DFT results

* GaIn₂N₄Sc (11-20) in No. 166, 4.8 Å thick film: DFT (r2SCAN) work function 4.3 eV
* NbWS3Se in Cm, sheet, 2 layers: PBE+D3(BJ) (remark: doubtful) work function 5.6 eV
* galena (PbS) in No. 225, (110) surface plane, 14.6 Å thick film: DFT (PBEsol) (remark: doubtful) work function 4.3 eV; vs measured: PbS (Fm-3m): work function = 4.8 eV
* WC-type NbN in P-6m2, (11-20) surface, 10.2 Å film: PW91 work function 3.7 eV; vs measured: NbN (phase not stated): work function = 3.92 eV
* Fe2P-type Pt2Ge in P-62m, (10-10) surface, 17.6 Å film: DFT (PBE) work function 5.0 eV
* L10 NiZn in P4/mmm, (110) surface, 7.7 Å film: DFT (PBEsol) work function 4.6 eV
* AgCu in R-3m, (11-20) surface, 5.5 Å film: DFT (r2SCAN) work function 4.2 eV
* fluorite-type H₂Lu (110) in No. 225, 10.6 Å thick film: DFT (PBE) work function 2.0 eV